With DFT (r2SCAN), we obtain for Sc₄Ag₃Ga (R3̄m, No. 166) a plasma frequency of 4.47 eV, an rms band velocity at the Fermi level of 4.62 ×10⁵ m/s, a ρ_0 × λ of 11.8 ×10⁻¹⁶ Ω m², a minimum plasma frequency of 4.33 eV, a ħω_p (max) of 4.54 eV and a ρ_0λ along the best axis of 11.4 ×10⁻¹⁶ Ω m².
Calculations on CmFeC₂ (Amm2, No. 38) with DFT (r2SCAN) yield a Cm 6d PDOS at E_F (states/eV/Cm atom) of 0.072, a Cm 5f PDOS at E_F (states/eV/Cm atom) of 0.022, a N_3d(E_F) of Fe in states/(eV·Fe atom) of 0.23 and a N_2p(E_F) of C in states/(eV·C atom) of 0.027.
Calculations on La₂MgGa (Cmcm, No. 63) with DFT (r2SCAN) yield a L* of 83, a CIELAB red-green coordinate a* of -2, a colour coordinate b* of 1 and a chroma in the CIE L*a*b* colour space of 2.
Calculations on Nb₁₀Ge₇ (P3̄1m, No. 162) with DFT (r2SCAN) yield an average volume of niobium atoms by Bader partitioning of 15.4 Å3 and an average volume of germanium atoms by Bader partitioning of 18.7 Å3.
With DFT (r2SCAN), we obtain for BaMgZn (C2/m, No. 12) a resistivity–mean free path product along the worst axis of 31.2 ×10⁻¹⁶ Ω m².
Calculations on Mg2NiPdGe2 (Ibam) with DFT (r2SCAN) yield a Ni 3d orbital occupancy per atom of 8.9, a nickel 3d band centre (filled states only, Fermi level at zero) of -2.09 eV, a Pd 4d orbital occupancy per atom of 9.4, a palladium 4d band centre (filled states only, Fermi level at zero) of -3.81 eV, a Ge 4s orbital occupancy per atom of 1.6 and a germanium 4s band centre (filled states only, Fermi level at zero) of -8.94 eV.
With DFT (r2SCAN), we obtain for Ba₅Re₃O₁₅Br (P6₃cm, No. 185) an electric field gradient V_zz at Re of 43.8 ×10²¹ V/m², an asymmetry parameter of the electric field gradient at Re of 0.02, a magnitude of the Re quadrupole coupling constant of 2053 MHz, a highest NQR transition frequency for Re of 616 MHz, an electric field gradient V_zz at Br of -0.39 ×10²¹ V/m² and an asymmetry parameter of the electric field gradient at Br of 0.00.
Calculations on La₄Co₂In₅ (P2/m, No. 10) with DFT (r2SCAN) yield an average volume of lanthanum atoms by Bader partitioning of 24.3 Å3, an average volume of cobalt atoms by Bader partitioning of 20.4 Å3 and an average volume of indium atoms by Bader partitioning of 31.4 Å3.